Crystal; Symmetry; System; Functional; Remark; Result
RuCoGaAl; P4mm, #99; (110)-oriented surface, 4.2-Å-thick slab; GGA-PBE; -; electronic DOS in a window of about ±0.2 eV centered on the Fermi energy 1.549 states/eV per atom
CoNiSi2; Pmc2_1, #26; neutral Si monovacancy (next to 2 Co, 4 Ni and 2 Si), relative to the pure elements, supercell of 32 atoms; PET-OMat-S (machine-learned potential); -; energy of formation 2.46 eV
Sr2PbTiO6; I4/m, #87; -; GGA-PBEsol; -; volume per atom 13.1 Å3/atom
Zn2SSe; P-4m2, #115; neutral interstitial Li, relative to the pure elements, supercell of 32 atoms; MACE-MPA-0+D3(BJ) (machine-learned potential); -; energy of formation -0.65 eV
dimanganese antimonide (Mn2Sb); P4/nmm, #129; (100)-oriented surface, 5.8-Å-thick slab; DFT-LDA; not the ground state; work function Φ 4.20 eV
SnSi7C8; Pm; -; MACE-MPA-0 (machine-learned potential); -; formation energy from the elements -0.09 eV per atom
YPtZn; I4mm, #107; -; PW91; -; electronic DOS in a window of about ±0.4 eV centered on the Fermi energy 0.405 states/eV per atom
Y2Sc4In2CN7; I-42m, #121; dopant pair: middle; r²SCAN; doubtful: the moment doesn't fit the electron count, so bands are partly filled on this k-mesh; "M_tot per cell 1.185 Bohr magnetons; largest on-site spin moment 0.230 Bohr magnetons"
NbSiC2; P3m1, #156; -; GGA-PBEsol; -; "length of lattice vector a 3.200 Å; cell length c 16.42 Å"
ScBiSSeTe; -; 2D slab; r²SCAN; doubtful; valence band maximum below the vacuum level 5.77 eV
MnP-type palladium monosilicide; -; (001)-oriented surface, 9.3-Å-thick slab; WC; -; surface energy σ 1.88 J/m²
BiCuSeO; P4/nmm, #129; (100)-oriented surface, 7.9-Å-thick slab; HSEsol; -; CBM depth below vacuum 3.74 eV